DFT results

Formula & Case & Functional & Remark & Result \\
\hline
pristine (110) surface of rutile TiO$_{2}$ & ordered monolayer of the thiol C11H24S (R-SH → RS* + H*, R = undecyl, H* on a surface anion), 2-molecule cell, 5.23 molecules/nm² & rev-vdW-DF2 & not checked against measurements; sensitive to the slab's thickness; not every molecule is bonded to the surface; protons moved, so the layer isn't quite the equation's product & ΔE$_{rxn}$ per molecule (vs uncoated surface + gas, negative if favourable) -1.47 eV; reaction energy per unit area relative to the uncoated surface and gas-phase molecules (negative = favorable) -7.7 eV/nm² \\
(111) face of bare aluminum & ordered monolayer of the carboxylic acid C12H24O3 (R-COOH → RCOO* + ½ H2, R = 11-hydroxyundecyl), 1-molecule cell, 3.63 molecules/nm² & optB88-vdW on rev-vdW-DF2 geometries & not checked against measurements; a thicker slab binds a little more weakly & ΔE$_{rxn}$ per molecule (vs uncoated surface + gas, negative if favourable) -3.21 eV \\
(111) face of bare rhodium & ordered monolayer of the carboxylic acid C12H25NO2 (R-COOH → RCOO* + ½ H2, R = 11-aminoundecyl), 1-molecule cell, 4.02 molecules/nm² & BEEF-vdW on rev-vdW-DF2 geometries & not checked against measurements & ΔE$_{rxn}$ per molecule (vs uncoated surface + gas, negative if favourable) -1.37 eV; work function Φ of the uncoated substrate 5.36 eV \\
bare wurtzite ZnO(10-10) & ordered monolayer of the alcohol C8H18O (R-OH → RO* + H*, R = octyl, H* on a surface anion), 2.98 molecules per nm², 1 per cell & r²SCAN+rVV10 on rev-vdW-DF2 geometries & not checked against measurements & ΔE$_{rxn}$ per molecule (vs uncoated surface + gas, negative if favourable) -2.10 eV \\